Simulation summary

Within r²SCAN, an O vacancy in the interfacial region of orthorhombic Hf₀.₅Zr₀.₅O₂(100) on amorphous SiO₂ (0.7 Å deep in the o-phase Hf₀.₅Zr₀.₅O₂, relative to interface 1) (remark: one site in one model; shallow levels aren't counted) is found to have a stable charge q for EF at the VBM of orthorhombic Hf₀.₅Zr₀.₅O₂ of 2 e and a lowest-energy charge state with the Fermi level at the conduction-band minimum of orthorhombic Hf₀.₅Zr₀.₅O₂ of 0.00 e.